DFT-r2SCAN gives an O atom (bonded to 2 In and 2 Zn at 2.06 to 2.16 Å) in amorphous In-Ga-Zn-O (In:Ga:Zn = 2:1:1) (defect-free, quenched sample 2) (remark: such values missed their lab check; a learned potential made the glass) a C_Q(¹⁷O) of -2.29 MHz and a η_Q of 0.74.
transition-state theory on optB88-vdW//r²SCAN+rVV10 predicts that the reaction O-H* + HfCp(NMe2)3 → O-Hf(C5H5)(NMe2)2* + HNMe2 (HfCp(NMe2)3 = (cyclopentadienyl)tris(dimethylamido)hafnium) at a full inhibitor layer of bis(dimethylamino)dimethylsilane (bound by SiMe2(NMe2)2 + H* → SiC4H12N* + C2H7N; 2.1 per nm²) on amorphous SiO2 with 4.1 OH per nm² (1.45 nm² cell, gas at 10 Pa) (remark: not checked against measurements; an unconfirmed saddle; includes a rearrangement of the surface; one patch of a glass that a learned potential made; the slab has a lower form; with estimated vibrations) has a log10 of the backward rate constant (s⁻¹) at 250 °C of 5.9.
rev-vdW-DF2 gives a single Ru-for-Ni substitution (site depth 3.8 Å) in Ni-terminated δ-Ni2Si(100) (axes b < a < c) (remark: this method missed its lab check on pure metals; the clean slab may be magnetic) an E_f(Ru_Ni) vs. solid Ru and FM bulk Ni of 0.47 eV.
ωB97M(2)//PBE0-D3(BJ) predicts that the gas-phase reaction Al(CH3CH(CH2)CH3)2(CH3) → Al(CH3CH(CH2)CH3)2 + CH3 (remark: not checked against measurements) has an enthalpy change for the reaction at 298 K of 351.7 kJ/mol.
r²SCAN ΔSCF predicts that an In atom (with a share of the trapped electrons; neighbours O at 2.08, 2.19, 2.27 and 2.47 Å; nearest metal In at 2.82 Å; 1.87 Å from the defect) at an O vacancy (charge 0; the missing O was bonded to 3 In and 1 Ga; nearest metals In at 1.9 Å, In at 2.0 Å, In at 2.5 Å, Ga at 2.5 Å and Ga at 2.9 Å) in amorphous InGaZnO4 (remark: not checked against measurements; a learned potential made the glass) has an In 3d binding energy relative to the average for indium in the defect-free film of -0.45 eV.
optB88-vdW//r²SCAN+rVV10 gives a full inhibitor layer of butanal (bound by butanal → C4H7O* + ½ H2) on clean Co(0001) surface (1.47 nm² cell, 6.1 molecules per nm²) (remark: r2SCAN+rVV10 missed its lab check on layers' densities and losses) a mean per-molecule reaction energy (ΔE) of -0.89 eV and a reaction energy of re-inserting the least stable molecule into the layer of -1.11 eV.
r²SCAN+rVV10 gives the band of the symmetric N-H stretch of NH2 bonded to Si (2 modes per cell) at the reacting site after the step N-H* + Hf(NEtMe)4 → N-Hf(NEtMe)3* + HNEtMe on β-Si3N4(0001) with 6.0 NH2 and 6.0 NH per nm² (1.5 nm² cell) (remark: such values missed their lab check in r2SCAN+rVV10; the product may have lower forms) an ω_harm (lowest mode of the band) of 3481 cm-1 and a harmonic wave number of the uppermost mode in the band of 3503 cm-1.
PBEsol + Landauer transport gives the Σ29 (423)[11-2] symmetric tilt grain boundary in bcc Ta (remark: the same calculation in r2SCAN missed its lab check) a Sharvin-corrected specific resistance of 0.644 fΩ m², a mean electron reflectance of 53.2 % and a ballistic Landauer conductance per unit area of 0.8266 ×10¹⁵ S/m².
RPBE//PBE0-D3(BJ) gives the gas-phase reaction Al(acac)I2 → Al(CH3)I2 + CH3C(O)CHCO (acac: acetylacetonate) (remark: not checked against measurements) an enthalpy change for the reaction at 298 K of 270.8 kJ/mol.
LDA on r²SCAN+rVV10 geometries gives a free-standing (100) film of 6 cation layers cut from monoclinic (P21/c) Hf0.5Zr0.5O2 (Hf and Zr in alternate planes, with 2 H2O taken up on each face per 27 Å² cell) (remark: not checked against measurements; sensitive to the arrangement of H) an absolute vacuum-level difference between the two surfaces of 0.00 eV.
DFT-r2SCAN predicts that an In atom (bonded to 6 O; 3.78 Å from the defect) (the lower in shift of 2 such) at an O vacancy holding two H (charge +2; as one H on metal and a hydroxyl; the missing O was bonded to 2 In, 1 Ga and 1 Zn; nearest metals In at 1.6 Å, Ga at 2.4 Å, In at 2.5 Å, Zn at 2.8 Å and In at 3.7 Å) in amorphous In-Ga-Zn oxide (In:Ga:Zn = 4:1:1) (remark: not checked against measurements; a learned potential made the glass; without the cell's charged background, about 0.2 eV higher per unit of positive charge; with the core hole its sign may differ) has an initial-state indium 1s core-electron binding energy minus its mean value in the film without defects of -0.03 eV and an In 1s binding energy shift in the initial-state approximation, relative to the same atom without the defect of 0.05 eV.
RPBE//rev-vdW-DF2 predicts that the decomposition of surface-bound (CH3)3CNH2 to surface-bound CH3C(CH2)(CH3)NH2 and hydrogen adatom on Mo(110) (remark: not checked against measurements) has an energy of reaction with all species adsorbed separately of -0.25 eV.